formula; space group; theory; remark; formation energy [eV/atom]
BaPdSn; #194; PBEsol; -; -0.65
RbScS2; #194; revTPSS; doubtful: it includes the strain energy of another functional's geometry; -1.81
ordered HfSi0.25Ge0.75; #6; AM05; -; -0.78
Mg2AuCu; #225; r2SCAN; -; -0.35